Simulation summary

hybrid DFT (HSE06) gives Al-site W (site 2 of 2) in D022 NbAl<sub>3</sub> (space group I4/mmm, tetragonal) (1 of 27 replaced) an electronic DOS in a window of about ±0.4 eV centered on the Fermi energy of 0.254 states/eV per atom.
HISS gives a ZrS<sub>2</sub>(0 0 1) slab (space group Fd-3m, cubic) (7.7 Å thick layer) a CBM depth below vacuum of 4.88 eV.